Task: estimate the vdW-DF-cx result for an I-for-Te substitution (ITe) (site 1 of 3) in TiPt2Se3Te3 (#156) (1/12 substitution) (remark: doubtful: it includes the strain energy of another functional's geometry).
Answer: substitution energy -0.13 eV

Q: What does PET-OMat-S (machine-learned potential) give for a P-for-As substitution (PAs) in CaNi2SiAs (#107) (1/5 substitution)?
A: The substitution energy is -0.53 eV.

Q: What does MACE-MPA-0 (machine-learned potential) give for Ta substituting for Pt in NbSnPtS6 (P3m1) (1 in 4) (remark: doubtful: it includes the strain energy of another functional's geometry)?
A: The substitution energy is -1.41 eV.

Q: What does DFT-LDA give for an As-for-N substitution (AsN) (site 3 of 7) in Sc4In3N7 (#44) (1/14 substitution) (remark: doubtful: it includes the strain energy of another functional's geometry)?
A: The substitution energy is 4.06 eV.

Q: What does GAM give for Si substituting for Ga in Sc3GaN4 (C2/m) (1 in 4)?
A: The substitution energy is 0.02 eV.

Task: estimate the DFT (r2SCAN) result for an Al-for-Ni substitution (AlNi) (13-fold site) in Fe3Co4Pt3Ni2 (#6) (1/6 substitution).
Answer: substitution energy -1.18 eV

Task: estimate the r2SCAN+rVV10 result for a Bi-for-Si substitution (BiSi) in wurtz-stannite MgCu2SiSe4 (1/4 substitution).
Answer: substitution energy 1.68 eV

Q: What does DFT (r2SCAN) give for a Bi-for-Mo substitution (Bi_Mo) (site 2 of 2) in VMo2TaS8 (#25) (1/4 substitution) (remark: doubtful: it includes the strain energy of another functional's geometry)?
A: The substitution energy is 5.25 eV.

Task: estimate the SevenNet-0 (machine-learned potential) result for a Mg-for-Ag substitution (MgAg) in AuAg2Sn (#123) (1/16 substitution).
Answer: substitution energy -0.75 eV

Task: estimate the r2SCAN+rVV10 result for a Ca-for-Nb substitution (CaNb) (12-fold site) in Nb5Se4 (#87) (1/15 substitution).
Answer: substitution energy 1.30 eV

Task: estimate the hybrid DFT (HSE06) result for an As-for-O substitution (AsO) (next to 2 Ge and 1 Pd) in a sheet of Pd2GeO6 (1/30 substitution).
Answer: substitution energy 3.42 eV

Task: estimate the DFT-LDA result for Au substituting for Pd in Y3PdAg2 (P4/mmm) (1 in 4) (remark: doubtful: it includes the strain energy of another functional's geometry).
Answer: substitution energy -0.07 eV